Calculations on MgHg2Pb2Te5 in Imm2, #44 with DFT (r2SCAN) yield a formation energy per atom of -0.38 eV atom⁻¹. Calculations on Ba4YSbO8 in Cmmm with DFT (LDA) (remark: doubtful: it includes the strain energy of another functional's geometry) yield a formation energy per atom of -2.99 eV atom⁻¹. With DFT (PBEsol), we obtain for Hf4WCN4 in I4mm, #107 a formation energy per atom of -1.41 eV atom⁻¹. With AM05, we obtain for YCr2Si2 in I4/mmm, #139 (remark: doubtful: it includes the strain energy of another functional's geometry) a formation energy per atom of -0.45 eV atom⁻¹. With DFT (r2SCAN), we obtain for ordered CuBS1.5Se0.5 in P1, #1 a formation energy per atom of -0.38 eV atom⁻¹. Calculations on Cs2CAs2 in I4/mmm, #139 with WC yield a formation energy per atom of 0.13 eV atom⁻¹. With hybrid DFT (HSE06), we obtain for BaRu2SiP in I4mm, #107 (remark: doubtful: it includes the strain energy of another functional's geometry) a formation energy per atom of -0.92 eV atom⁻¹. With DFT (PBEsol), we obtain for Li2Cu2O3 in I4_1/amd, #141 a formation energy per atom of -1.01 eV atom⁻¹. Calculations on AlSe2 in Pa-3, #205 with HSE06+D3(BJ) (remark: doubtful: it includes the strain energy of another functional's geometry) yield a formation energy per atom of -0.59 eV atom⁻¹. With DFT (LDA), we obtain for PbCdSnTe3 in P3m1, #156 (remark: doubtful: it includes the strain energy of another functional's geometry) a formation energy per atom of -0.28 eV atom⁻¹. Calculations on LiRhSi2O6 in R3, #146 with hybrid DFT (HSE06) yield a formation energy per atom of -2.08 eV atom⁻¹. Calculations on PbHgSe2 in Amm2, #38 with DFT (LDA) (remark: doubtful: it includes the strain energy of another functional's geometry) yield a formation energy per atom of -0.20 eV atom⁻¹. With DFT (LDA), we obtain for MnAu5Ag2 in I4/mmm, #139 a formation energy per atom of 0.00 eV atom⁻¹. Calculations on Fe7Mo6 in R-3m with PET-OMat-S (machine-learned potential) yield a formation energy per atom of -0.01 eV atom⁻¹. With PET-OMAD-S (machine-learned potential), we obtain for TiZrW2C4 in P2/m a formation energy per atom of -0.48 eV atom⁻¹. Calculations on TaGeW2Si2 in Amm2, #38 with optB88-vdW (remark: doubtful: it includes the strain energy of another functional's geometry) yield a formation energy per atom of 0.27 eV atom⁻¹. With DFT (PBEsol), we obtain for HgMn3S2Te2 in R3m, #160 a formation energy per atom of -0.13 eV atom⁻¹. Calculations on BeHgMgS3 in Imm2 with DFT (PBEsol) yield a formation energy per atom of -0.81 eV atom⁻¹. Calculations on scandium oxyfluoride in Pmmn, #59 with SevenNet-l3i5+D3(BJ) (machine-learned potential) yield a formation energy per atom of -3.78 eV atom⁻¹. With DFT (LDA), we obtain for Sr2MgSe3 in P-3m1, #164 a formation energy per atom of -1.80 eV atom⁻¹. With HSE06+D3(BJ), we obtain for titanium disulfide in P6_3/mmc, #194 (remark: doubtful: it includes the strain energy of another functional's geometry) a formation energy per atom of -1.39 eV atom⁻¹. Experimentally, TiS2 (P-3m1) has a formation enthalpy of -400.8 kJ/mol (298.15 K). Calculations on V3Si5Ge in C2 with PET-MAD-S 1.6 (machine-learned potential) yield a formation energy per atom of -0.39 eV atom⁻¹. With DFT (PBEsol), we obtain for Ti6Pb2O in P-3m1, #164 a formation energy per atom of -0.76 eV atom⁻¹. Calculations on RbAg2TlSe2 in C2/m, #12 with mBEEF (remark: doubtful: it includes the strain energy of another functional's geometry) yield a formation energy per atom of -0.53 eV atom⁻¹.